Calculated properties

Crystal, Space group, System, Method, Remark, Result
ZnO (zinc(II) oxide), -, "point defect Te_O, net charge 0 e", r²SCAN, "such values missed their lab check, which had only other elements", "initial-state Zn 2p core-level binding-energy shift relative to the perfect crystal (single atom 2.5 Å from the defect center, lower value of the 2 inequivalent sites at that distance) 0.59 eV; zinc 2p initial-state chemical shift in binding energy, referenced to the perfect lattice and averaged over the 3 atoms in the higher-valued of 2 distinct sets lying 2.5 Å from the centre of the defect 0.70 eV; initial-state ΔBE(Zn 2p) vs. defect-free crystal (single atom at r = 3.2 Å from defect center) 0.13 eV"
monoclinic InGaZnO4 (IGZO), #10, "Si_Ga–O_i center, Ga/Zn order: rows, defect charge: +1, site: O, coordination: 1 × Ga at 1.94 Å, 3 × In at 2.21–2.23 Å", r²SCAN, "such values missed their lab check, which had only other elements", "initial-state ΔBE(Zn 2p) vs. defect-free crystal (single atom at r = 3.1 Å from defect center) 0.47 eV; initial-state ΔBE(In 3d) vs. defect-free crystal (single atom at r = 3.1 Å from defect center) 0.32 eV; initial-state ΔBE(Ga 2p) vs. defect-free crystal (single atom at r = 3.5 Å from defect center) 0.45 eV; initial-state In 3d core-level binding-energy shift relative to the perfect crystal, averaged over 2 atoms 3.5 Å from the defect center 0.17 eV; initial-state Zn 2p core-level binding-energy shift relative to the perfect crystal, averaged over 2 atoms 3.8 Å from the defect center 0.51 eV"